[vdW-DF2] BaCdCu (space group P-6m2) (remark: without LO-TO splitting): maximum zone-center phonon frequency (no LO-TO splitting) = 110 cm-1
[OFR2] Se8 Ti3 Zr1 (space group R-3m): computed Eg = 0.00 eV
[SOGGA11] Al1 B1 N2 (space group R3m), under biaxial strain of +3% in the (0001) plane, other dimensions fixed: computed Eg = 3.08 eV
[SevenNet-l3i5 (machine-learned potential)] Ge2 Mo3 Si4 (space group C222): ΔEf = -0.35 eV atom⁻¹
[PBEsol] Au1 Cu2 Y3 (space group P4/mmm): computed Eg = 0.00 eV
[r2SCAN] Cd1 Hg1 Mg2 Se4 (space group Pm), +0.5% isotropic strain within the (100) plane (remark: without LO-TO splitting): maximum zone-center phonon frequency (no LO-TO splitting) = 294 cm-1
[r²SCAN+D3(BJ)] Hf1 S5 Se1 Zr2 (space group P3m1) (remark: without LO-TO splitting): maximum zone-center phonon frequency (no LO-TO splitting) = 349 cm-1
[PBE0] Cd1 P3 Sb1 Sn2 Zn1 (space group P1): average volume per atom = 26.1 Å³/atom